- ThNbO4F (C2/c): r²SCAN net moment 0.0 μB per atom
- LiMnVF6 (P-31c): GGA-PBE net moment 0.3 μB per atom
- ZrIrSn (P-62c): GGA-PBE net moment 0.0 μB per atom
- Hf3Nb2Os4Pd (P4/mmm): r²SCAN net moment 0.0 μB per atom
- ScNi4Hg (F-43m): r²SCAN net moment 0.0 μB per atom
- Pd2Be (I4/mmm): r²SCAN net moment 0.0 μB per atom
- Sc2Pb (P4/nmm): r²SCAN (remark: the magnetic order is undecided) net moment 0.0 μB per atom
- MnNiAs (P4/nmm): r²SCAN net moment 0.0 μB per atom
- LiMg2AlSe4 (I-4): HSEsol net moment 0.0 μB per atom
- Ba2NbN3 (Cmc21): r²SCAN net moment 0.0 μB per atom
- CsVBr3 (P63/mmc): r2SCAN+rVV10 net moment 0.0 μB per atom
- KSr2NCl2 (P-3m1): r²SCAN net moment 0.0 μB per atom
- Ni4AlSi (Pmc21): r²SCAN net moment 0.0 μB per atom
- CoBeB (Fdd2): r²SCAN net moment 0.0 μB per atom
- olivine cobalt(III) phosphate: r²SCAN net moment 0.0 μB per atom
- KCuFe2O4 (C2/m): r²SCAN net moment 0.0 μB per atom